Within PBEsol, Pb3ZrTiRuO9 (Amm2) is found to have a magnetization M of 0.1 μ_B/atom.